First-principles data

Compound; Symmetry; Functional; Result
La2VCo16; No. 160; r²SCAN; "density 8.39 g cm⁻³; decomposition energy (negative if stable) 42 meV per atom; cohesion energy 4.63 eV/atom; D(EF) 0.97 per eV per atom"
Ba3V4Ag3; No. 2; r²SCAN; "density 5.61 g cm⁻³; decomposition energy (negative if stable) 67 meV per atom; cohesion energy 3.43 eV/atom; D(EF) 0.97 per eV per atom"
Ag3Al7O12; No. 162; r²SCAN; "density 5.25 g cm⁻³; cohesion energy 5.71 eV/atom"
AgSn2Bi3; P21/m; r2SCAN+rVV10; "density 8.88 g cm⁻³; decomposition energy (negative if stable) 58 meV per atom; cohesion energy 2.90 eV/atom; D(EF) 0.31 per eV per atom"